First-principles data

With PBEsol, we obtain for a substitutional C impurity at the N site (C_N) (next to 3 V and 3 Zr) in Zr2Ti2VN5 (R3m) (site fraction 1/20) (remark: doubtful: the cells may be in different spin or electronic states, so their differences needn't come from the stated change) a spin polarisation near the Fermi level of 1.34 %, a net spin moment of the cell of 0.124 μB and a largest spin moment on one atom of 0.524 μB.

Calculations on neutral Sb on the As site (Sb_As) (site 2 of 3) in In8PAs3Sb4 (R3m) (relative to the pure elements, supercell of 48 atoms) with MS1 (remark: doubtful: it includes the strain energy of another functional's geometry) yield a defect formation energy of 0.29 eV.

Calculations on a (101)-oriented PtCuGa4 surface (P4/mmm) (6.7 Å thick film) with PBEsol yield a calculated band gap of 0.00 eV.

With r2SCAN, we obtain for a substitutional Cl impurity at the O site (Cl_O) (site 1 of 3) in RuO2 (ruthenium dioxide) (C2/m) (site fraction 1/24) a lattice constant a of 14.45 Å, a lattice constant b of 3.033 Å, a lattice constant c of 4.657 Å, a mean distance from the doped site to its 3 nearest neighbours of 2.305 Å and a change in volume per atom of 2.149 %.

Calculations on RbFeO6I (P312) with CHGNet 0.3.0+D3(BJ) (machine-learned potential) yield an elastic constant C44 of 12.69 GPa, a Poisson's ratio (Hill average) of 0.400, a longitudinal speed of sound in a polycrystal of 3.687 km/s, a transverse speed of sound in a polycrystal of 1.506 km/s and an elastic Debye temperature of 202.1 K.

With r2SCAN+SOC, we obtain for RhPtGa4 (P4/mmm) (remark: doubtful) a density of states within about 0.4 eV of the Fermi level of 0.436 states/eV per atom.

Calculations on CaSrCd2 (R3m) with r2SCAN yield a volume of 35.8 Å³ per atom.

With PBEsol+DMFT, we obtain for Fe3Pt4Cu (P4/mmm) a largest lasting moment of a d shell in the paramagnet of 2.589 μB and a largest instantaneous moment of a d shell of 2.822 μB.

With SOGGA11, we obtain for neutral Nb on the Mo site (Nb_Mo) in NbMoO4 (I-4m2) (30-atom supercell) a density of states within about 0.4 eV of the Fermi level of 0.216 states/eV per atom.

With r2SCAN, we obtain for MgLaPd4In2 (R-3m) a lattice constant a of 4.552 Å, a lattice constant c of 26.15 Å, a density of 8.689 g/cm³, a mean distance to the nearest neighbour of 2.755 Å and a shortest distance between two atoms of 2.619 Å.

With r2SCAN+D3(BJ), we obtain for Ge6As4SbP (Cm) an energy of formation of -0.01 eV per atom.

With PBEsol, we obtain for In2Ga2STe3 (Cm) a volume of 24.9 Å³ per atom.

With r2SCAN, we obtain for neutral Ga on the Ru site (Ga_Ru) (14-fold site) in Zr3Ru4Ga (R-3m) (32-atom supercell) a density of states within about 0.4 eV of the Fermi level of 0.328 states/eV per atom.

With HSE06, we obtain for Sr2YTaO6 (strontium yttrium tantalate) (P21/c) an energy of formation of -3.29 eV per atom.

Calculations on Pt2AgTe3 (P-3m1) with MACE-MPA-0 (machine-learned potential) yield an elastic constant C44 of 6.91 GPa, a Poisson's ratio (Hill average) of 0.377, a longitudinal speed of sound in a polycrystal of 2.665 km/s, a transverse speed of sound in a polycrystal of 1.184 km/s and an elastic Debye temperature of 136.1 K.

Calculations on a (001)-oriented Pd2SnP surface (Pnma) (13.6 Å thick film) with r2SCAN yield a work function of 4.64 eV.